DFT results

When splitting of TiH(NH₂)F* into TiHF* + NH₂* on the mixed nitrogen/titanium-terminated TiN(100) surface is calculated with rev-vdW-DF2, the Ti-N distance in the transition state (breaking bond) is 3.06 Å, the magnitude of the transition state's imaginary frequency (rigid slab) is 118 cm-1, the net Bader charge on the adsorbate in the transition state is -0.62 e and the zero-point correction to the forward barrier is -0.02 eV.